| Compound | System | Method | Remark | Soft-mode frequency along a [cm-1] | Soft-mode frequency along b [cm-1] | Soft-mode frequency along c [cm-1] | Soft-mode share of the ionic permittivity along a | Soft-mode share of the ionic permittivity along b | Soft-mode share of the ionic permittivity along c |
|---|---|---|---|---|---|---|---|---|---|
| rutile TiO2 with 1 Al for Ti and 1 F for O in 8 formula units | lowest arrangement found, (110) film clamped to the lattice of MoO2, space group P1, the ideal rutile cell's axes a ≤ b | LDA | the same calculation in r2SCAN+rVV10 missed its lab check; the cell is polar, so this may be a frozen ferroelectric's response; r2SCAN+rVV10 missed a lab check of how strain shifts anatase's soft mode; undoped rutile TiO2 comes out much too soft | 122 | 115 | 134 | 0.15 | 0.21 | 0.44 |
| Ruddlesden-Popper Sr$_{2}$TiO$_{4}$ with 2 Sr replaced by La and 2 Ti replaced by Sc per 4 formula units | lowest arrangement found, stress-free, space group Pc, the ideal Ruddlesden-Popper cell's axes a ≤ b | LDA | the same calculation in r2SCAN+rVV10 missed its lab check | 155 | 155 | 210 | 0.18 | 0.18 | 0.28 |
| rutile TiO2 | (111) film strained 50% of the way to the lattice of SnO2, space group Cc, the ideal rutile cell's axes a ≤ b | PBEsol | the same calculation in r2SCAN+rVV10 missed its lab check; the cell is polar, so this may be a frozen ferroelectric's response; r2SCAN+rVV10 missed a lab check of how strain shifts anatase's soft mode; undoped rutile TiO2 comes out much too soft | 67 | 67 | 62 | 0.15 | 0.15 | 0.77 |
| (Mg, F) co-doped anatase TiO$_{2}$ (1 Mg_Ti + 2 F_O in 16 f.u.) | minimum-energy configuration among those examined, symmetry C2, at zero applied stress, ideal anatase axes ordered a ≤ b | r2SCAN+rVV10 | this method missed its lab check | 259 | 259 | 332 | 0.19 | 0.19 | 0.61 |
| anatase TiO$_{2}$ co-doped with 1 Al and 1 Ta on Ti sites per 8 formula units | lowest-energy configuration found, relaxed to zero stress, space group P$\bar{4}$2m, parent anatase axes with a ≤ b | r2SCAN+rVV10 | this method missed its lab check | 221 | 221 | 360 | 0.32 | 0.32 | 0.82 |
| perovskite SrTiO$_{3}$ with 5 Sr replaced by Ba in a supercell of 8 formula units | monoclinic Cm, one special quasirandom structure, stress-free, pseudocubic axes a ≤ b ≤ c | r2SCAN+rVV10 | this method missed its lab check; the cell is polar, so this may be a frozen ferroelectric's response; omits the quantum motion that keeps real SrTiO3 non-polar | 150 | 156 | 156 | 0.22 | 0.11 | 0.11 |
| rutile-structured TiO$_{2}$ with Ti-site Ge substitution (1 in 8 f.u.) | Cm phase, epitaxially strained in the (110) plane to match MoO$_{2}$, ideal rutile parent axes ordered a ≤ b | LDA | the same calculation in r2SCAN+rVV10 missed its lab check; for one orientation of the dopants; the cell is polar, so this may be a frozen ferroelectric's response; r2SCAN+rVV10 missed a lab check of how strain shifts anatase's soft mode; undoped rutile TiO2 comes out much too soft | 129 | 129 | 146 | 0.14 | 0.14 | 0.23 |
| perovskite-phase LaScO$_{3}$ | (001)-oriented film under -3% biaxial strain, space group P21/m, pseudocubic setting with a ≤ b | r2SCAN+rVV10 | this method missed its lab check; r2SCAN+rVV10 missed a lab check of how strain shifts anatase's soft mode | 184 | 151 | 101 | 0.47 | 0.45 | 0.10 |